First-principles data

Q: What does HSE06 give for a 2D slab of Ge₂SbScSe₅ (biaxial in-plane strain ε = -2%)?
A: The calculated electronic band gap is 0.81 eV.

Task: estimate the PBE result for TaNb₃Co₈ (No. 160) (under uniaxial strain of -0.8% in the [0001] direction).
Answer: N(E) within ~0.4 eV of E_F 1.544 states/eV per atom, spin polarisation near the Fermi level -4.64 %, largest local spin magnetic moment μ_spin 0.214 μB, energy difference ΔE with respect to the unstrained lattice 0.990 meV atom⁻¹ and uniaxial tensile stress (negative in compression) -2.800 GPa

Q: What does AM05 give for Ba₂FeNbO₆ (No. 123) ((110) biaxial strain, ε = -1.6%)?
A: The magnetic moment per atom is 0.37 Bohr magnetons per atom.

Task: estimate the PET-OMat-S (machine-learned potential) result for NaLiGe₂ (No. 15) (remark: without LO-TO splitting).
Answer: top zone-centre optical mode 316 cm^-1